crystal & space group & system & method & remark & ¹⁷⁷Hf Fermi contact hyperfine interaction [MHz] & axial part (A∥ − A$_{iso}$)/2 of the ¹⁷⁷Hf hyperfine tensor [MHz] \\
\hline
HfSiO4 & I41/amd & B on Si's site next to a vacancy of O, charge 0, spin 1/2, about Cs symmetry, nucleus: Hf with 7 O at 2.10 to 2.29 Å, 3.61 Å from the atom with the most spin & HSE06 & hardly checked against measurements for such a metal; the orbital term is left out, and may be large; the isotropic part lacks core polarization & 69.6 & 9.10 \\